Computed values

transition-state theory on rev-vdW-DF2//r2SCAN+rVV10 predicts that the reaction [C6H5N]H* + Ta(NMe2)5 → [C6H5N]Ta(NMe2)4* + HNMe2 (Ta(NMe2)5 = pentakis(dimethylamido)tantalum) at a full inhibitor layer of aniline (bound by aniline → C6H6N* + ½ H2; 2.7 per nm²) on W(110) (clean surface) (1.48 nm² supercell, gas pressure 10 Pa) (remark: not checked against measurements; with estimated vibrations) has an activation energy of the reaction from the adsorbed state, from the local Arrhenius slope at 250 °C of 1.78 eV, a log10 of the surface reaction rate constant relative to the adsorbed state, k in s⁻¹, T = 250 °C of -7.5, a log10 kr (reverse reaction, kr in s⁻¹) at 250 °C of 7.9 and a log10 of the reactive sticking probability at 250 °C of -19.7.
transition-state theory on ωB97M-V//r2SCAN+rVV10 gives the reaction O-H* + HfCpCl3 → O-Hf(C5H5)Cl2* + HCl (HfCpCl3 = trichloro(cyclopentadienyl)hafnium) at a full inhibitor layer of butanethiol (bound by BuSH + OH* → C4H9S* + H2O; 3.3 per nm²) on amorphous HfO2 with 6.7 OH/nm² (1.19 nm² supercell, gas pressure 10 Pa) (remark: not checked against measurements; from a constrained structure, not a true saddle; one patch of a glass that a learned potential made; with estimated vibrations) an activation energy of the reaction from the adsorbed state, from the local Arrhenius slope at 250 °C of 1.15 eV, a log10 of the surface reaction rate constant relative to the adsorbed state, k in s⁻¹, T = 250 °C of 1.1 and a log10 of the reactive sticking probability at 250 °C of -2.5.
transition-state theory on rev-vdW-DF2//r2SCAN+rVV10 predicts that the reaction [CH3O]* + Ru(tmm)(CO)3 → [CH3O]Ru(tmm)(CO)2* + CO (Ru(tmm)(CO)3 = tricarbonyl(trimethylenemethane)ruthenium) at a full inhibitor layer of trimethoxy(phenyl)silane (bound by SiPh(OMe)3 → SiC8H11O2* + CH3O*; 1.1 per nm²) on clean (100) surface of TiN (1.78 nm² supercell, gas pressure 10 Pa) (remark: not checked against measurements; from a constrained structure, not a true saddle; with estimated vibrations) has an activation energy of the reaction from the adsorbed state, from the local Arrhenius slope at 250 °C of 1.96 eV, a log10 of the surface reaction rate constant relative to the adsorbed state, k in s⁻¹, T = 250 °C of -5.8, a log10 kr (reverse reaction, kr in s⁻¹) at 250 °C of 2.6 and a log10 of the reactive sticking probability at 250 °C of -19.5.
transition-state theory on HSE06-D3(BJ)//r2SCAN+rVV10 gives the reaction [C4H9S]* + Ru(EtCp)2 → EtCp* + [C4H9S]Ru(EtCp) (Ru(EtCp)2 = bis(ethylcyclopentadienyl)ruthenium) at a full inhibitor layer of butanethiol (bound by BuSH + OH* → C4H9S* + H2O; 5.5 per nm²) on (0001)-oriented wurtzite ZnO with a hydroxyl-terminated surface carrying 5.6 bridged OH groups/nm² (1.44 nm² supercell, gas pressure 10 Pa) (remark: not checked against measurements; from a constrained structure, not a true saddle; the polar slab has an unscreened field; with estimated vibrations) an activation energy of the reaction from the adsorbed state, from the local Arrhenius slope at 250 °C of 8.73 eV, a log10 of the surface reaction rate constant relative to the adsorbed state, k in s⁻¹, T = 250 °C of -70.5 and a log10 of the reactive sticking probability at 250 °C of -85.1.
transition-state theory on r2SCAN+rVV10 gives the reaction Rh(acac)3 → C15H20O6Rh* + H* (by C-H scission; Rh(acac)3 = tris(acetylacetonato)rhodium) at a full inhibitor layer of aniline (bound by aniline → C6H6N* + ½ H2; 1.9 per nm²), less one molecule per cell, on Ru(0001) (clean surface) (1.57 nm² supercell, gas pressure 10 Pa) (remark: not checked against measurements; with estimated vibrations) an activation energy of the reaction from the adsorbed state, from the local Arrhenius slope at 250 °C of 0.25 eV, a lg(A/s⁻¹) for the forward reaction of the adsorbed reactant, T = 250 °C of 13.1, a log10 of the surface reaction rate constant relative to the adsorbed state, k in s⁻¹, T = 250 °C of 10.6, a log10 kr (reverse reaction, kr in s⁻¹) at 250 °C of 7.0 and a log10 of the reactive sticking probability at 250 °C of 0.0.
transition-state theory on r2SCAN+rVV10 predicts that the reaction [C6H5S]* + HfCl4 → Cl* + [C6H5S]HfCl3 at a full inhibitor layer of benzenethiol (bound by PhSH → C6H5S* + ½ H2; 5.4 per nm²) on Cu(111) (clean surface) (1.48 nm² supercell, gas pressure 10 Pa) (remark: not checked against measurements; from a constrained structure, not a true saddle; the top may be a constrained point on the way into the layer; with estimated vibrations) has an activation energy of the reaction from the adsorbed state, from the local Arrhenius slope at 250 °C of 1.45 eV, a log10 of the surface reaction rate constant relative to the adsorbed state, k in s⁻¹, T = 250 °C of -1.2, a log10 kr (reverse reaction, kr in s⁻¹) at 250 °C of 5.7 and a log10 of the reactive sticking probability at 250 °C of -15.6.
transition-state theory on r2SCAN+rVV10 predicts that the reaction [C6H5O]* + Ru(tmm)(CO)3 → [C6H5O]Ru(tmm)(CO)2* + CO (Ru(tmm)(CO)3 = tricarbonyl(trimethylenemethane)ruthenium) at a full inhibitor layer of phenol (bound by phenol + OH* → C6H5O* + H2O; 4.1 per nm²), less one molecule per cell, on amorphous SiO2 with 4.1 OH per nm² (1.45 nm² cell, gas at 10 Pa) (remark: not checked against measurements; from a constrained structure, not a true saddle; one patch of a glass that a learned potential made; the slab has a lower form; with estimated vibrations) has an activation energy of the reaction from the adsorbed state, from the local Arrhenius slope at 250 °C of 2.47 eV, a lg(A/s⁻¹) for the forward reaction of the adsorbed reactant, T = 250 °C of 11.9, a log10 of the surface reaction rate constant relative to the adsorbed state, k in s⁻¹, T = 250 °C of -11.9, a log10 kr (reverse reaction, kr in s⁻¹) at 250 °C of 10.7 and a log10 of the reactive sticking probability at 250 °C of -24.5.
transition-state theory on optB88-vdW//r2SCAN+rVV10 predicts that the reaction [C2H4S2]H* + Ru(EtCp)2 → [C2H4S2]Ru(EtCp)* + EtCpH (Ru(EtCp)2 = bis(ethylcyclopentadienyl)ruthenium) at a full inhibitor layer of 1,2-ethanedithiol (bound by ethanedithiol + NH2* → C2H5S2* + NH3; 3.4 per nm²) on amorphous Si3N4 surface with 4.3 NH2 nm⁻² and 4.3 NH nm⁻² (1.16 nm² supercell, gas pressure 10 Pa) (remark: not checked against measurements; crowded by its periodic images; its edge-sharing tetrahedra may be unusually reactive; one patch of a glass that a learned potential made; the reference layer relaxed to a lower form; the slab has a lower form; with estimated vibrations) has an activation energy of the reaction from the adsorbed state, from the local Arrhenius slope at 250 °C of 1.47 eV and a log10 of the surface reaction rate constant relative to the adsorbed state, k in s⁻¹, T = 250 °C of -0.5.